Simulation summary

Formula & Space group & Functional & Remark & Mixing enthalpy with respect to Amm2 Sc3RhNi2Ge3 and Amm2 Sc3RhNi2Si3 [meV atom⁻¹] \\
\hline
Sc3RhNi2Si2Ge & Pm & LAK & doubtful: it includes the strain energy of another functional's geometry & -7.138 \\